Formula  Symmetry  Case  measured  Functional  Result
cubic LiHf2S4  Fd-3m, no. 227  -  -  r²SCAN  average volume per atom 21 Å^3/atom
rhombohedral GaSi2AsTe6  R3, no. 146  temperature: 600, bands: hse06, carriers: holes, doping: 19  -  strained cells' stresses (r²SCAN+rVV10)  longitudinal modulus used as AMSET input 51 GPa
CoRhSi4  I41/amd  -  -  r²SCAN  E_f -0.4 eV per atom
orthorhombic Zn3FeSe4  Pmm2, no. 25  (122) face  -  r²SCAN  E_surf 0.4 J/m2
orthorhombic tungstia  Pbcn, no. 60  -  -  HSE06  total magnetic moment per atom 0.0 μ_B/atom
monoclinic BaGeSi  P21/m, no. 11  -  -  r²SCAN  average volume per atom 30 Å^3/atom
wurtzite gallium monoarsenide  P63mc, no. 186  -  GaAs (F-43m): formation enthalpy = -71 kJ/mol (298 K)  r²SCAN  E_f -0.4 eV per atom
SrCo12B6  R-3m  -  -  r²SCAN  E_f -0.2 eV per atom
rhombohedral NaGeB3  R-3m, no. 166  -  -  r²SCAN  bulk modulus B 100 GPa
tetragonal K3BaHf2W2O12  P-4m2, no. 115  -  -  r²SCAN, from the Fermi surface  mean plasma frequency 2.67 eV
hexagonal gallium(II) oxide (GaO)  P63/mmc, no. 194  -  -  r²SCAN with independent particles and HSE06's gap  polarization anisotropy of the absorption onset 1.54 eV; IPA optical dielectric constant 4.67; photovoltaic efficiency limit for an absorber thickness of 500 nm 10.5 %; linear absorption coefficient at a wavelength of 589 nm 0.00 per μm
monoclinic YWN3  C2/c, no. 15  -  -  r²SCAN  D_calc 6.89 g cm⁻³; decomposition energy ΔE_d (compound minus competing phases) 16 meV per atom; cohesive energy of the solid 6.49 eV per atom